DFT results

Q: What does HISS give for substitutional indium (In_Al) near the interface in an amorphous Al2O3-on-InGaZnO4 stack, both layers amorphous (1.4 Å into the amorphous Al2O3 from interface 1, at a site bonded to 4 O, Fermi level at the VBM of amorphous InGaZnO4, against tetragonal In and fcc Al) (remark: one site in one model; a hybrid's energy for a metal is a doubtful reference; not checked against measurements)?
A: The formation energy (charge 0) is 4.14 eV.

Task: estimate the HSE06 + one-dimensional multiphonon theory result for a nearest-neighbor Vac_{Si}–O_{C} pair in 4H-carborundum [#186] (hexagonal C site plus cubic (k) Si site, M(q = +1) = 1 μ_B, M(q = 0) = 2 μ_B) (remark: may be a broken-symmetry spin state; other routes probably dominate; such values missed their lab check badly, and real capture can be far faster).
Answer: direct multiphonon capture cross-section at 300 K (hole capture at charge 0) 1.2e-19 cm², direct multiphonon capture cross-section at 150 K (hole capture at charge 0) 1.1e-19 cm², direct multiphonon capture cross-section at 450 K (hole capture at charge 0) 1.9e-19 cm², direct multiphonon capture coefficient at 300 K (hole capture at charge 0) 1.1e-12 cm³/s and activation energy of the capture cross-section near 300 K (hole capture at charge 0) 0.02 eV

Task: estimate the PBEsol (partly with r2SCAN force constants) + T-matrix and Boltzmann transport result for N_{O} in wurtzite beryllium monoxide [#186] (N_defect = 1e20 cm^-3, charge state -1, free-carrier scattering omitted) (remark: the same calculation in r2SCAN missed its lab check on dopants that give free carriers; the defect's scattering is probably a little low; the change in the bonds probably reaches beyond the atoms calculated).
Answer: lattice thermal conductivity at 300 K (perpendicular to c) 320 W/(m K) and lattice thermal conductivity at 300 K (along c) 320 W/(m K)

Q: What does r2SCAN-D4//ωB97X-D3(BJ) give for the gas-phase ion-pair formation e⁻ + C3F6 → CF3CFCF⁺ (rearranged) + F⁻ + e⁻ (parent molecule: hexafluoropropene) (remark: not checked against measurements)?
A: The thermochemical threshold energy at 0 K is 9.30 eV.

Q: What does LDA on r2SCAN geometries give for slip by 1/6[11-2] on (111) in Ag [Fm-3m] (under 2% compressive biaxial strain in the plane) (remark: not checked against measurements)?
A: The unstable stacking fault energy (relaxed only along the normal) is 113 mJ/m² and the fault energy after the whole slip (relaxed only along the normal) is 23.0 mJ/m².

Q: What does ωB97M-V//PBE0-D3(BJ) give for the gas-phase reaction Ta(NEtMe)5 + H2S → Ta(NEtMe)4(SH) + HNEtMe (remark: not checked against measurements; the barrier from the reactants' complex may be much higher)?
A: The activation enthalpy at 298 K (one step, from separated reactants) is 23.6 kJ/mol, the Gibbs energy of activation at 298 K and 1 bar (one step, from separated reactants) is 76 kJ/mol, the Gibbs energy of activation at 500 K and 1 bar (one step, from separated reactants) is 110 kJ/mol and the Gibbs energy of activation at 700 K and 1 bar (one step, from separated reactants) is 144 kJ/mol.

Task: estimate the PBEsol ΔSCF on r2SCAN+rVV10 geometries result for an I atom (bonded to Hf, and to 2 Ru of the surface; one of 2 alike) of intact adsorbed HfI4 on bare RuAl(110) (coverage 1.00 per nm²) (remark: not checked against measurements; partly dissociated, with a bond stretched by over 18%).
Answer: core-level I 3d5/2 binding-energy shift (relative to I bonded to Hf in gaseous HfI4, after adding the adsorbate-free surface's work function) -1.59 eV

Task: estimate the HSE06 on r2SCAN geometries result for an O atom (bonded to 3 In; 3.76 Å from the defect) at interstitial H (charge -1; as a hydroxyl; nearest metals Ga at 2.4 Å, In at 2.6 Å, In at 2.7 Å, Zn at 3.3 Å and In at 3.6 Å) in amorphous In-Ga-Zn oxide (In:Ga:Zn = 3:1:2) (remark: such values missed their lab check; a learned potential made the glass; it may ionize in a larger cell; metals trap two of the electrons, and in HSE06 such forms are almost never as stable as charge +1).
Answer: quadrupole coupling C_Q of ¹⁷O 6.09 MHz

Q: What does HISS give for Pt_{Ga} in monoclinic gallium sesquioxide (Ga site with O coordination number 6 and average bond distance 2.00 Å, supercell moment 1 μB for charge 0, 0 μB for charge -1) (remark: such barriers missed their lab check, and real ones can be far lower)?
A: The classical capture barrier from the configuration-coordinate curves (electron capture at charge 0) is 0.15 eV and the Marcus capture barrier (electron capture at charge 0) is 0.14 eV.

Task: estimate the r2SCAN+rVV10//rev-vdW-DF2 result for the reaction SiCl3N(C(CH3)(NCH(CH3)2))(CH(CH3)2)* → iPr-amd* + SiCl3* on Si-terminated CoSi2(111) (iPr-amd: N,N'-diisopropylacetamidinate) (remark: not checked against measurements; a lower, chelated state may have been missed).
Answer: reaction energy (each species adsorbed separately) -1.94 eV

Task: estimate the r2SCAN+rVV10 result for a lone Mo ad-atom on Ta(110) (remark: this method missed its lab check on metal adatoms).
Answer: adsorption energy from the free atom (negative if bound) -4.874 eV

Q: What does PBEsol ΔSCF on r2SCAN+rVV10 geometries give for a surface Mo atom (bonded to 10 Mo, and to N of the adsorbate; 0.1 Å above the adsorbate-free surface's top heavy atom; one of 2 alike) beside intact adsorbed imidazole on adsorbate-free Mo (110) facet (at a coverage of 0.89/nm²) (remark: its lab check passed, but had no case like this)?
A: The core-level Mo 3d5/2 binding energy (from the Fermi level, calibrated to one measured line) is 227.82 eV and the core-level Mo 3d5/2 binding-energy shift (relative to the substrate's own line) is -0.08 eV.